First-principles data

Task: estimate the r2SCAN+rVV10 result for polar orthorhombic (Pca21) ZrO2 ((001) film at -1% biaxial strain).
Answer: ρ 6.119 g/cm³ and effective polar vibrational mode frequency 317 1/cm

Q: What does r2SCAN+rVV10 give for an O vacancy with added 2 H near the interface of amorphous HfO2 on monolayer WSe2 (2.0 angstroms inside the HfO2 (amorphous) from interface 1) (remark: one site in one model; the defect moves or rebonds away from this site; includes a wider rearrangement of the stack; a lower structure may be missing; not checked against measurements)?
A: The passivation reaction energy (negative if exothermic) exchanging atoms with H2 molecules (Fermi level at mid-gap of monolayer WSe2) is -0.57 eV.

Q: What does rev-vdW-DF2 give for CH3C(O)NCH2* → CH3C(O)NCH* + H* on Rh(111) (remark: not checked against measurements)?
A: The reaction energy at infinite separation of the adsorbed species is 0.09 eV.

Task: estimate the r2SCAN+rVV10 result for the reaction Hacac → acac* + H* (by O-H scission; Hacac = acetylacetone (enol)) on clean platinum (111) surface (supercell area of 1.07 nm²) (remark: this method missed its lab check on barriers; its electronic state is in doubt).
Answer: activation barrier from the adsorbed state 0.74 eV and transition-state level, with the zero of energy at the separated reactants -0.78 eV

Task: estimate the r2SCAN+rVV10 result for a free-standing (-111) slab of monoclinic (P21/c) HfO2 with 5 cation layers (biaxial strain ε = +1.5%, bare surfaces) (remark: not checked against measurements).
Answer: ⟨M–O⟩ bond length of 2-coordinated surface O atoms 1.98 Å, mean Bader charge q_B of μ_2-O at the surface -1.21 e, ⟨M–O⟩ bond length of 3-coordinated surface O atoms 2.16 Å, mean Bader charge q_B of μ_3-O at the surface -1.34 e, ⟨M–O⟩ bond length of 4-coordinated surface O atoms 2.20 Å and mean Bader charge q_B of μ_4-O at the surface -1.36 e

Q: What does r2SCAN+rVV10 give for the reaction O-H* + SiH3Me → O-SiH2Me* + H2 (SiH3Me = methylsilane) on amorphous Al2O3 with 7.2 OH per 100 Å² of surface (supercell area of 1.11 nm²) (remark: this method missed its lab check on barriers; a higher saddle may lie on the way; includes a surface proton's move; one patch of a glass that a learned potential made; other bonds change too; the slab has a lower form)?
A: The activation barrier from the adsorbed state is 0.71 eV.

Q: What does rev-vdW-DF2 give for the reaction Ti(Cp)* → Ti(cyclo[CCHCHCHCH])* + H* on Al-terminated Al3Ti(110) (remark: this method puts whole depositions too far uphill)?
A: The reaction energy at infinite separation of the adsorbed species is 0.64 eV.

Task: estimate the PBEsol on r2SCAN+rVV10 geometries result for rutile-type TiO2 with 1 Ge substituted for Ti per 8 formula units ((110) film, +2% biaxial strain, space group C2/m, ideal rutile axes with a ≤ b) (remark: not checked against measurements; for one orientation of the dopants).
Answer: a-axis Born effective charge averaged over the O atoms -2.87 e, mean Born charge of oxygen in the b direction -2.87 e and average c-axis Born charge of oxygen -3.49 e

Task: estimate the binary-encounter-Bethe (BEB) theory on Hartree-Fock orbitals with an ωB97M-V threshold result for gaseous SiMe2(OtBu) (name: (tert-butoxo)dimethylsilicon) (remark: not checked against measurements).
Answer: electron-impact TICS at 8 eV 0.228 Å², electron-impact TICS at 10 eV 0.615 Å², electron-impact TICS at 12 eV 1.00 Å², electron-impact TICS at 15 eV 2.35 Å², electron-impact TICS at 20 eV 6.89 Å² and electron-impact TICS at 30 eV 13.7 Å²

Q: What does r2SCAN ΔSCF give for an O atom (neighbours Ga at 1.89 Å (which has 4 O), Zn at 1.97 Å (4 O), Ga at 2.01 Å (5 O), In at 2.23 Å (5 O); 3.13 Å from the defect) at an O vacancy (charge +2; the missing O was bonded to 2 In and 1 Zn; nearest metals In at 2.2 Å, In at 2.5 Å, Zn at 2.7 Å, Ga at 3.4 Å and Ga at 3.5 Å) in amorphous InGaZnO_x (In/Ga/Zn molar ratio 1/3/2) (remark: not checked against measurements; a learned potential made the glass; includes a lasting rearrangement of the glass; without the cell's charged background, about 0.2 eV higher per unit of positive charge)?
A: The O 1s binding energy relative to the average for oxygen in the defect-free film is 0.75 eV.

Task: estimate the r2SCAN ΔSCF on r2SCAN+rVV10 geometries result for a Si atom (in C8H11O2Si; bonded to 2 O and C, and to Si of the surface) of the adsorbed product of the step Si-H* + SiPh(OMe)3 → Si-SiPh(OMe)2* + MeOH on H-terminated Si(100)-(2×1) (one H per dimer atom) (adsorbed at a surface density of 0.85 × 10¹⁴ per cm²) (remark: not checked against measurements; the product may have lower forms).
Answer: core-level Si 2p3/2 binding-energy shift (relative to Si bonded to 3 O and C in gaseous SiPh(OMe)3) -1.55 eV, initial-state part of the Si 2p3/2 shift (relative to Si bonded to 3 O and C in gaseous SiPh(OMe)3) 0.42 eV and final-state (screening) part of the Si 2p3/2 shift (relative to Si bonded to 3 O and C in gaseous SiPh(OMe)3) -1.97 eV

Q: What does HSE06-D3(BJ)//r2SCAN+rVV10 with a ωB97M-V cluster correction give for the etch step (*O)3TiF + HCl(g) → (*O)2TiClF···*OH (HCl adding across the Ti-O back bond; Ti in place of the reacting Si atom) on (101) surface of α-cristobalite SiO2 with a single-silanol density of 4.9 nm⁻² (in-plane cell area of 1.63 nm²) (remark: r2SCAN+rVV10 missed its lab check on barriers)?
A: The activation energy from the adsorbed state is 0.73 eV, the transition-state energy minus the sum of the isolated reactant energies is 0.25 eV and the reverse activation energy is 0.57 eV.

Q: What does r2SCAN with HSE06 band edges + a polaron self-interaction correction give for Au on Y's site in cubic Y2O3 in Ia-3 (on the 24d site with 6 O neighbours at a mean 2.28 Å) (remark: spin-orbit coupling matters here, and is left out; less sure for a partly filled d or f shell; may be too deep; a charge may not be stable; the host's gap may be too narrow)?
A: The (+/0) defect level above the top of the valence band is 1.42 eV and the donor ionization energy (+/0) is 4.23 eV.

Q: What does harmonic transition-state theory on r2SCAN+rVV10//rev-vdW-DF2 give for the Mo(PF3)3* fragmentation step giving Mo(PF3)2* + PF3* on an Mo(110) slab (remark: the same calculation in rev-vdW-DF2 missed its lab check on barriers; the saddle is mainly another motion than the bond's breaking)?
A: The log10 of the forward rate coefficient in s⁻¹ at 200 °C is 7.7, the log10 of the forward rate coefficient in s⁻¹ at 300 °C is 8.6, the log10 of the forward rate coefficient in s⁻¹ at 400 °C is 9.3 and the log10 of the reverse rate constant in s⁻¹ at 300 °C, per site at unit coverages is -0.8.

Q: What does LAK on r2SCAN geometries give for a Ga atom (neighbours O at 1.85, 1.88, 1.91, 1.95 and 2.03 Å; nearest metal Ga at 2.85 Å; 5.25 Å from the defect) at an O vacancy holding one H (charge 0; as H on metal; the missing O was bonded to 3 Ga; nearest metals Ga at 1.8 Å, Ga at 2.2 Å, Ga at 2.2 Å, Ga at 3.0 Å and Ga at 3.2 Å) in Ga2O3 in the amorphous phase (remark: a learned potential made the glass; this form is never the stable one in HSE06)?
A: The s-projected atomic spin population (PAW sphere) is 0.003 electrons, the p-orbital spin population in the atom's PAW sphere is 0.002 electrons and the local d spin magnetization in the PAW sphere is 0.001 electrons.

Q: What does PBE0-D3(BJ)//ωB97X-D3(BJ) give for the gas-phase ion-pair formation e⁻ + Ti(NEtMe)3 → Ti(NEtMe)2⁺ (rearranged) + NEtMe⁻ + e⁻ (remark: not checked against measurements)?
A: The thermodynamic threshold (T = 0 K) is 8.12 eV.

Task: estimate the DFT (PBEsol) result for Ir_2 cluster on the clean MgO(100) surface (before reaction with the surface) (remark: the same calculation in r2SCAN+rVV10 missed its lab check).
Answer: energy of the heaped or upright form less the flat-lying form 0.05 eV

Task: estimate the rev-vdW-DF2//r2SCAN+rVV10 result for the removal of one surface atom as TaCl5(g) on cubic-phase TaN (100) surface, bare before adsorption, with 10.4 × 10¹⁴ Cl atoms/cm² adsorbed (cell area 0.77 nm²) (remark: not checked against measurements; a rebuilt layer, which a real surface needn't reach; an upper bound; r2SCAN+rVV10's magnetism here may be an artefact; the slab may be too thin; the starting surface has a lower form).
Answer: minimum removal energy over the sites sampled, any ligands coming from the surface 3.29 eV

Q: What does HSE06-D3(BJ)//r2SCAN+rVV10 give for the reaction AsH3(g) → AsH2* + H* (dissociative adsorption) at the two atoms of one dimer (bare Si and bare Si) on clean Si(001)-(2×1) with one Sn atom in the nearest equivalent top-layer site not bonded to the reaction site (surface supercell of 2.36 nm²) (remark: r2SCAN+rVV10 missed its lab check on barriers; the adsorbed state is at another site)?
A: The activation energy from the adsorbed state is 0.68 eV.

Task: estimate the r2SCAN on r2SCAN+rVV10 geometries result for the reaction B-N + H2 → B-H + H-N of one molecule with one B-N bond in a-SiBCN (8 at.% H, Si28B24N54C8H10 supercell) (one site chosen for a low-lying TS, bond length 1.55 Å, attacked B neighbors: 3 N, leaving N neighbors: 2 B + 1 Si, angles to the bond: 105°, 118°) (remark: barely checked against measurements; the glass is a bond-switching model; this glass's gap and easiest reactions may be those of defects; probably about 0.2 eV too low, to judge by coupled cluster on molecules).
Answer: transition-state energy relative to the gas-phase molecule and pristine glass 0.75 eV and energy barrier relative to the most stable pre-reaction complex at the bond 0.81 eV

Q: What does r2SCAN+rVV10 give for m-HfO2 (P21/c) with 12.5 cat.% Ce filling consecutive cation layers one by one along the polar phase's a axis (Hf28Ce4O64 supercell, cell shape and volume relaxed to zero stress)?
A: The effective coordination number of Ce is 6.6, the mean bond distance of Ce to its bonded neighbours is 2.253 Å, the effective coordination number of Hf is 6.7, the mean bond distance of Hf to its bonded neighbours is 2.132 Å, the effective coordination number of O is 3.4 and the mean bond distance of O to its bonded neighbours is 2.144 Å.

Q: What does ωB97X-D3(BJ) give for gaseous In(hmds)⁺ (doublet, cation of: (bis(trimethylsilyl)amido)indium)?
A: The net atomic charge of indium in the Hirshfeld scheme is 0.55 e, the Hirshfeld charge on the bis(trimethylsilyl)amido ligand is 0.45 e, the In Hirshfeld spin population is 0.02 and the Hirshfeld spin population on the bis(trimethylsilyl)amido ligand is 0.98.

Q: What does r2SCAN meta-GGA give for an O atom (bonded to 1 In and 3 Zn; 3.19 Å from the defect) at an O vacancy (charge +2; the missing O was bonded to 3 In; nearest metals In at 2.1 Å, In at 2.3 Å, In at 2.9 Å, Zn at 2.9 Å and Zn at 3.1 Å) in amorphous In-Zn-O with In:Zn = 1:5 (remark: such values missed their lab check; a learned potential made the glass; includes a lasting rearrangement of the glass)?
A: The ¹⁷O C_Q is -0.95 MHz and the asymmetry parameter of the nuclear quadrupole interaction is 0.89.

Q: What does r2SCAN+rVV10//rev-vdW-DF2 give for solid C8H28N8Si (SMILES CN(C)N[Si](NN(C)C)(NN(C)C)NN(C)C) (molecular solid, P2/c, 4 f.u. per primitive cell) (remark: the same calculation in rev-vdW-DF2 missed its lab check on differences between like compounds)?
A: The sublimation energy at 0 K without ZPE is 133.7 kJ/mol and the estimated sublimation enthalpy ΔH_sub at 298 K (static ΔE_sub − 2RT) is 128.7 kJ/mol.

Q: What does ωB97M-V//ωB97X-D3(BJ) give for the gas-phase dissociation GaMe3⁺ → GaMe2 + CH3⁺ (remark: not checked against measurements)?
A: The ΔE_diss(0 K) is 4.39 eV.

Task: estimate the HSE06 ΔSCF on r2SCAN+rVV10 geometries result for a C atom (in C6H15O3Si; bonded to 3 H and C; one of 3 alike) of the adsorbed product of the step O-H* + Si(OEt)4 → O-Si(OEt)3* + EtOH on a-InGaZnO4 functionalized with OH at 6.9 groups/nm² (adsorbed at a surface density of 0.86 × 10¹⁴ per cm²) (remark: its lab check passed, but had no case like this; one small patch, and a learned potential made the glass; the surface is metastable, as it has a lower form; the product may have lower forms).
Answer: BE(C 1s) relative to E_vac of the surface prior to adsorption (single-line experimental calibration) 289.77 eV

Task: estimate the r2SCAN ΔSCF on r2SCAN+rVV10 geometries result for a C atom (in C4H11NSi; bonded to 3 H and Si) of reacted SiMe3(NMe2) (split into C4H11NSi (on N and Si), H (on N) and CH3 (on Si)) on bare (0001) β-Si3N4 (adsorbed at a surface density of 0.67 × 10¹⁴ per cm²) (remark: its lab check passed, but had no case like this; the surface is metastable, as it has a lower form; other products may be lower).
Answer: BE(C 1s) relative to E_vac of the surface prior to adsorption (single-line experimental calibration) 290.33 eV

Q: What does PBE0-D3(BJ)/SMD//B3LYP-D4 with no outer waters give for the aqueous conversion of [In(C2H4NO2)(H2O)4]²⁺ (octahedral, singlet, ligand bound by 1 amine N and 1 carboxyl O) to [In(C2H4NO2)(H2O)5]²⁺ (capped trigonal prismatic, singlet, ligand bound by 1 amine N and 1 carboxyl O) (balanced by liquid water; ligand, in any protonation state: glycinate) (remark: not checked against measurements)?
A: The standard Gibbs energy change at 25 °C is 21.8 kJ/mol.

Q: What does r2SCAN meta-GGA give for an O atom (bonded to 2 In and 2 Zn; 3.18 Å from the defect) at an O vacancy (charge +2; the missing O was bonded to 2 In, 1 Ga and 1 Zn; nearest metals Zn at 1.8 Å, Ga at 2.5 Å, In at 2.6 Å, In at 2.7 Å and Zn at 3.5 Å) in amorphous InGaZnO_x (In/Ga/Zn molar ratio 4/2/3) (remark: not checked against measurements; a learned potential made the glass; the structure isn't a minimum in HSE06; without the cell's charged background, about 0.2 eV higher per unit of positive charge; with the core hole its sign may differ)?
A: The initial-state O 1s core-level binding energy shift relative to the O average in the defect-free film is 0.06 eV and the initial-state oxygen 1s core-electron binding energy minus that of the same atom without the defect is -0.05 eV.

Q: What does transition-state theory on rev-vdW-DF2//r2SCAN+rVV10 (no better than guessing on published processes) give for the initial uptake of bis(cyclopentadienyl)dimethylhafnium after the inhibitor bis(dimethylamino)dimethylsilane (100 Pa; a layer with a one-molecule gap in each cell wherever it stays) on W(110) (clean) vs. a-SiO2 (4.1 OH nm⁻²) (precursor gas at 10 Pa) (remark: this method missed its lab check on sticking probabilities; first steps on ideal surfaces, not a film's selectivity; one patch of a glass that a learned potential made; the slab has a lower form; this approach missed its lab check on selectivity; uptake on SiO2 is rough; uptake on W(110) is rough)?
A: The orders of magnitude by which uptake on W(110) is faster than on SiO2 at 150 °C is 7.3.

Q: What does RPBE//rev-vdW-DF2 give for the surface reaction NH3* + Br* → NH2* + HBr* on the Si-terminated NbSi2(10-12) surface (remark: not checked against measurements)?
A: The reaction energy at infinite separation of the adsorbed species is 0.85 eV.

Q: What does ωB97X-D3(BJ) give for an intermediate of the gas-phase ligand exchange Ir(acac)(CO)2 + SiH2Cl2 → IrCl(CO)2 + SiH2ClOC(CH3)(CHC(CH3)(O)) (singlet, with both the old and the new bonds; acac: acetylacetonate)?
A: The r(Si–O) for the bond made in the reaction is 1.89 Å and the Mayer bond order (MBO) of the Si–O bond created during the reaction is 0.55.